{"formula": "an O vacancy with 2 N in place of 2 O beside it near the interface of amorphous Al2O3 on amorphous InGa3Zn2O8", "case": "0.7 Å into the amorphous Al2O3 from interface 1", "xc": "TASK", "remark": "one site in one model; the glass itself may hold the carrier; includes a wider rearrangement of the stack; the same calculation in HSE06 missed its lab check", "trap energy E_T − E_V for the +4/+3 transition, with respect to the a-InGa3Zn2O8 valence band [eV]": 0.34, "trap energy E_T − E_V for the +2/0 transition, with respect to the a-InGa3Zn2O8 valence band [eV]": 0.77}
{"formula": "gaseous W(NH2)3⁺", "case": "triplet, cation of: triamidotungsten", "xc": "ωB97M-V//ωB97X-D3(BJ)", "remark": "a ground state's spin is unsure", "singlet–triplet electronic energy gap (E_S − E_T) [eV]": 0.10}